With r²SCAN + harmonic transition-state theory, we obtain for an O vacancy near the interface of amorphous HfO2 on amorphous In2O3 (1.3 Å into the amorphous In2O3 from interface 1, total charge +2, reaction: H in the O vacancy + H on a nearby anion → the vacancy + H2) (remark: one path at one site in one model; only H's modes are counted; no tunnelling; not checked against measurements) a ratio of reverse rate constants for H and D, kr(H)/kr(D), at 125 °C of 2.7 and a ratio of reverse rate constants for H and D, kr(H)/kr(D), at 400 °C of 2.2.

With HSE06 on r²SCAN geometries, we obtain for an O atom (bonded to 3 In and 1 Ga; 3.35 Å from the defect) at an O vacancy (charge 0; the missing O was bonded to 3 In and 1 Zn; nearest metals In at 1.9 Å, In at 2.0 Å, In at 2.4 Å, Zn at 2.7 Å and Ga at 3.6 Å) in amorphous In-Ga-Zn oxide (In:Ga:Zn = 4:1:1) (remark: such values missed their lab check; a learned potential made the glass; it may ionize in a larger cell) a ¹⁷O quadrupole coupling C_Q (eQV_zz/h) of -3.34 MHz.